Computed values

Ta₁₁Au₂C₉ (R-3m) was studied in DFT-r2SCAN, where its net magnetic moment μ equals 0.00 Bohr magnetons per atom.
Within DFT-r2SCAN, breithauptite (NiSb) (P63/mmc) is found to have a calculated band gap Eg of 0.00 eV.
The (100) surface of Co₃Zn (Fm-3m) was studied in DFT-r2SCAN, where its surface energy σ equals 1.98 J m⁻².
Within DFT-r2SCAN, La₂Mg₃Ge₃ (C2/m) is found to have a formation energy from the elements of -0.70 eV atom⁻¹.
The (0001) surface of Fe₆TeO₁₂ (R-3) was studied in DFT-r2SCAN, where its ionization potential equals 6.76 eV.
Within r2SCAN+DMFT at 600 K with a fixed double counting, paramagnetic, Fe₂PdSb₆ (Pnnm) (double counting: fixed, bands: r2scan, kelvin: 600) is found to have an energy gap from paramagnetic DMFT of 0.0 eV, a maximum persistent local moment μ_loc (one Cartesian component, paramagnetic DMFT) of 0.69 μB and a highest DMFT-calculated instantaneous local moment along the quantization axis of 1.72 μB.
GaSiO₂(BO₃) (P2₁) was studied in DFT-r2SCAN, where its mass per unit volume equals 3.92 g/cm³, its energy relative to competing phases equals 57 meV/atom and its atomization energy per atom equals 6.03 eV atom⁻¹.
LuCuS₂ (P2₁/c) was studied in r2SCAN+rVV10, where its mass per unit volume equals 7.16 g/cm³ and its atomization energy per atom equals 5.26 eV atom⁻¹.
Within DFT-r2SCAN, Lu₂TiTa₂Ru₁₀Sn₅ (I4/mmm) is found to have a modulus of elasticity in shear of 114 GPa and an E of 289 GPa.
Fe2Co12P7 (P-6) was studied in DFT-r2SCAN, where its bulk modulus K equals 219 GPa.
V₂Au₃P₃ (Pmmn) was studied in r2SCAN+rVV10, where its formation energy from the elements equals -0.42 eV atom⁻¹.
MgNb₂O₆ (P3) was studied in DFT-r2SCAN, where its net magnetic moment μ equals 0.00 Bohr magnetons per atom.
CuAl₂PN₄ (I-42m) was studied in DFT-r2SCAN, where its bulk modulus K equals 219 GPa.
Cs₂CuInCl₆ (Fm-3m) was studied in HSEsol, where its calculated minimum direct band gap equals 1.37 eV, its calculated SOC-corrected band gap equals 1.36 eV, its mass per unit volume equals 4.21 g/cm³ and its energy relative to competing phases equals 31 meV/atom.
Within DFT-r2SCAN, the (10-11) surface of Mn₂Fe₃Ge (P6₃/mmc) is found to have a vacuum work function of 3.89 eV.
WN (Pm-3m) was studied in DFT-r2SCAN, where its formation energy from the elements equals -0.48 eV atom⁻¹. As measured, WN (δ, WC-type, P-6m2) has a formation enthalpy of -0.127 eV/atom (298 K).
Mn₆CoGe (Amm2) was studied in DFT-r2SCAN, where its formation energy from the elements equals -0.09 eV atom⁻¹.
Within diffusion Monte Carlo on cohesion (with LDA's fixed nodes, against r2SCAN), SiP₂O₇ (R-3) is found to have a cohesive energy correction ΔE_coh from diffusion quantum Monte Carlo of -0.01 eV atom⁻¹.
The (100) surface of Mn₃IrB (Pm-3m) was studied in DFT-r2SCAN (remark: perhaps lowered by a distortion), where its surface energy σ equals 1.53 J m⁻².
Within DFT-r2SCAN, AuCrS₂ (P6₃/mmc) is found to have a mass per unit volume of 6.74 g/cm³, an energy relative to competing phases of -61 meV/atom and an atomization energy per atom of 3.96 eV atom⁻¹.
Within DFT-r2SCAN, RuSi₃ (I4/mmm) is found to have a V/N of 16.5 A^3/atom.
Within r2SCAN+rVV10, GeTeSe (P21/c) is found to have a formation energy from the elements of -0.14 eV atom⁻¹.
Fe₂CuAl₃ (P4/mmm) (double counting: fixed, bands: pbesol, kelvin: 600) was studied in PBEsol+DMFT at 600 K with a fixed double counting, where its share of the density of states projected onto magnetic ions at the poorer gap edge in dynamical mean-field theory (0 if there is no gap or a wide band sets it) equals 0.00 %.
Mo₃PN₄ (P-31m) was studied in r2SCAN+rVV10, where its formation energy from the elements equals -0.56 eV atom⁻¹.